Computed values

We ran DFT (r2SCAN) on the point defect Hf_Sr (8-fold site) in β-Sr2SiO4 (1 in 8) (remark: doubtful: differences from other cells or methods may come from unequal k-meshes, smearings or other settings) and found that its maximum spin magnetic moment on a single atom is 0.710 μB.
We ran mBEEF on the point defect Zn_Ge^{0} in Y3PdZn3Ge2 in P31m, No. 157 (54-atom cell) and found that its mean density of states in a window of roughly ±0.4 eV centred on EF is 0.401 states/eV per atom.
We ran DFT-PBEsol on BiSb7 in R3m, No. 160 and found that its average volume per atom is 30.7 Å^3/atom.
When the (110) surface of Mn2As2O7 in C2/m (15.7 Å film) is calculated with hybrid DFT (HSE06) (remark: not the ground state), the calculated bandgap is 3.10 eV.
When the (110) surface plane of SiN2 in Pa-3, No. 205 (7.9 Å film) is calculated with hybrid DFT (HSE06), the calculated bandgap is 1.75 eV.
When a neutral N interstitial in PdAu3Al in C2/m (30-atom cell, from the pure elements) is calculated with DFT (LDA) (remark: doubtful: it includes the strain energy of another functional's geometry), the E_form is 0.44 eV.
We ran MACE-MPA-0 (machine-learned potential) on Sr12SiGe3O4 in Pm and found that its bulk modulus B is 48 GPa.
We ran hybrid DFT (HSE06) on the (111) surface of L12 TiIr3 in Pm-3m (11.1 Å film) and found that its work function is 4.96 eV.
We ran hybrid DFT (HSE06) on the point defect Bi_Ti in Ti2GeN in P63/mmc, No. 194 (6.25% Bi) and found that its mean density of states in a window of roughly ±0.4 eV centred on EF is 0.444 states/eV per atom.
We ran rMS-RPBEl on the point defect Ta_i^{0} in TaMo3S7Te in P3m1, No. 156 (36-atom cell) and found that its mean density of states in a window of roughly ±0.4 eV centred on EF is 0.225 states/eV per atom.
When Co3NiAu2Cu2N2 in Fmmm, No. 69 is calculated with SevenNet-0 (machine-learned potential), the Hill shear modulus is 38.51 GPa, the Hill-averaged Young's modulus is 105.4 GPa, the highest zone-center phonon frequency of the computed cell is 466.7 cm⁻¹, the ΔH_mix relative to Ni2AuCuN (P4/mmm) and Co2AuCuN (P4/mmm) is -4.266 meV per atom, the VRH Poisson's ratio is 0.369 and the longitudinal wave speed cL in a polycrystal is 4.069 km/s.
When Pb2SBr2 in Cmcm, No. 63 is calculated with r2SCAN+rVV10, the hole effective mass (harmonic mean over directions) is 0.840 m_0.
We ran hybrid DFT (HSE06) on a (001) film of Nb3WMo2 (about 14 Å thick ({110} on the underlying cubic axes), with Co for the outermost Mo) and found that its calculated bandgap is 0.00 eV.
When Hf4MoWPb2 in P4/mmm, No. 123 is calculated with rSCAN, the mean density of states in a window of roughly ±0.4 eV centred on EF is 0.463 states/eV per atom.
We ran DFT (r2SCAN) on the point defect Sc_Cu^{0} in Sc4ZrCu in P4/mmm, No. 123 (24-atom cell) and found that its mean outward NN displacement Δr around the defect is 0.164 Å and its max. displacement of host atoms is 0.169 Å.
We ran hybrid DFT (HSE06) on Sc5AgSe6S2 in R3m, No. 160 and found that its average volume per atom is 24.5 Å^3/atom.
We ran MACE-MPA-0 (machine-learned potential) on the point defect Ni_Pd (site 2 of 4) in LaY2Pd9 in P4/mmm, No. 123 (1 in 18) and found that its energy of substitution is 0.97 eV.
We ran DFT-PBEsol on Nb4Au in C2/m, No. 12 and found that its minimum optical phonon frequency ω_min at the Γ point (imaginary modes negative) is 59.77 cm⁻¹.
When the point defect Si_Mo in MoAl5 in C2/c, No. 15 (1 in 6) is calculated with r2SCAN-L, the mean density of states in a window of roughly ±0.4 eV centred on EF is 0.352 states/eV per atom.
When Ge substituting for C in Nb4AlSnC2 in P-6m2 (1 in 8) is calculated with BEEF-vdW, the mean density of states in a window of roughly ±0.4 eV centred on EF is 0.509 states/eV per atom.
We ran hybrid DFT (HSE06) on P substituting for O (next to 1 Ca, 1 O and 2 Zr) in CaZr2TeO8 in Cmmm (12.5% P) and found that its calculated maximum bandgap in the neighbourhood of the Fermi energy is 0.851 eV, its calculated gap between the highest occupied and lowest unoccupied levels is 0.000 eV, its net magnetic moment of the simulation cell (spin only) is 1 μB and its maximum spin magnetic moment on a single atom is 0.380 μB.
When the point defect V_Ca^{0} (16-fold site) in Ca3Pt7Cu2 in C2/m, No. 12 (36-atom cell, from the pure elements) is calculated with optB88-vdW (remark: doubtful: it includes the strain energy of another functional's geometry), the E_form is 3.55 eV.
When the point defect V_Te^{0} (next to 1 S, 3 Sb and 2 Te) in InSb3S2Te4 in P1, No. 1 (30-atom cell, from the pure elements) is calculated with HSE06+D3(BJ) (remark: doubtful: it includes the strain energy of another functional's geometry), the E_form is 1.66 eV.
We ran PET-OMat-S (machine-learned potential) on Ta3Mo3C4 in P4mm, No. 99 and found that its elastic constant C44 is 73.07 GPa, its VRH Poisson's ratio is 0.320, its longitudinal wave speed cL in a polycrystal is 5.950 km/s, its shear sound speed (polycrystalline) is 3.061 km/s and its elastic Debye temperature θD is 442.0 K.
When Zn substituting for Cu in delafossite CuFeO2 in R-3m (25% Zn) is calculated with PBEsol+DMFT, the largest local d moment surviving at long times in the paramagnet is 4.747 μB and the largest instantaneous d-shell magnetic moment is 4.771 μB.
We ran MACE-MPA-0 (machine-learned potential) on the (101) surface plane of PdSe in P42/mmc, No. 131 (9.5 Å film) and found that its surface energy σ is 0.59 J m⁻².
We ran vdW-DF2 on the (110) surface of La2AsTe in P4/mmm (9.4 Å film) (remark: doubtful: it includes the strain energy of another functional's geometry) and found that its surface energy σ is 0.45 J m⁻².
When the point defect Ta_i^{0} in MoTaS2Se2 in P-6m2, No. 187 (24-atom cell) is calculated with r2SCAN+D3(BJ), the max. displacement of host atoms is 0.159 Å.
When the point defect Sb_Ga in α-AgGaO2 in R-3m, No. 166 (1 in 7) is calculated with hybrid DFT (HSE06), the calculated maximum bandgap in the neighbourhood of the Fermi energy is 1.115 eV and the calculated gap between the highest occupied and lowest unoccupied levels is 0.000 eV. In experiments on undoped AgGaO2 (α, delafossite, R-3m), the band gap is 2.38 eV.
When the (110) surface plane of Au5Ag4Zn in P4/mmm, No. 123 (8.1 Å film) is calculated with DFT-PBEsol, the work function is 4.64 eV.
We ran DFT (r2SCAN) on a neutral In vacancy (site 2 of 3) in In3Ga3As4Sb2 in Pmm2 (24-atom cell) and found that its mean outward NN displacement Δr around the defect is -0.481 Å and its max. displacement of host atoms is 1.021 Å.
When Ca2IrZn6 in P-3m1, No. 164 is calculated with PET-OMat-S (machine-learned potential), the E_f is -0.30 eV per atom.